First-principles data

Compound & System & Theory & Remark & Result \\
\hline
clean Si(100)-p(2×2) with buckled dimers & surface Si atom (bonded to 3 Si, and to Si of the adsorbate; 0.4 Å below the adsorbate-free surface's top heavy atom) beside intact adsorbed SiH2(NMe2)2, 0.85 nm⁻² coverage & r2SCAN on r2SCAN+rVV10 geometries & partly dissociated, with a bond stretched by over 18% & ground-state QTAIM charge of Si -0.01 e; final-state Bader charge of Si, including the core-hole charge -1.45 e \\
OH-terminated α-cristobalite SiO2(101) bearing 4.9 single Si–OH groups per square nanometer & Si atom (in a molecule with no bond to the surface; bonded to N and 3 C; one of 2 alike) of intact adsorbed SiMe3(NHSiMe3), 0.61 nm⁻² coverage & r2SCAN on r2SCAN+rVV10 geometries & - & ground-state QTAIM charge of Si 2.87 e; final-state Bader charge of Si, including the core-hole charge 2.08 e; screening electrons gained by the adsorbate with the core hole (Bader count, which overstates charge transfer) 0.06; range (max − min) of Si 2p3/2 shifts over like atoms in the initial-state approximation 0.08 eV \\
bare NiSi(010), in the setting Pnma, whose b is the shortest axis & surface Si atom (bonded to 4 Ni and Si, and to Al of the adsorbate; 0.2 Å above the adsorbate-free surface's top heavy atom) beside reacted AlMe2(OiPr) (split into C4H10AlO (on Ni and Si) and CH3 (on Si)), coverage 0.44 per nm² & r2SCAN on r2SCAN+rVV10 geometries & the thin slab distorts; the surface is metastable, as it has a lower form; other products may be lower & ground-state QTAIM charge of Si -0.25 e; final-state Bader charge of Si, including the core-hole charge -0.86 e \\
β-Si3N4 & substitutional Sb on the Si site, net charge -1 e & DFT (r2SCAN) & - & Bader charge of one Si atom 3.6 Å from the defect center 3.07 e; Bader charge of one N atom 3.7 Å from the defect center -2.31 e; Bader charge of one Si atom 3.7 Å from the defect center 3.07 e; Bader charge of one N atom 4.1 Å from the defect center -2.31 e; Bader charge of one N atom 5.0 Å from the defect center -2.32 e; Bader charge of one N atom 5.3 Å from the defect center -2.32 e \\
4H-SiC & substitutional Y on the Si site, 4H polytype, charge -1, on the Si site with 4 C at 1.88 to 1.89 Å, atom: Si with 4 C at 1.81 to 1.93 Å, 3.1 Å from the defect & DFT (r2SCAN) & - & Si Bader charge q (ground state) 2.74 e; Δq_Bader(Si) relative to the pristine bulk 0.01 e \\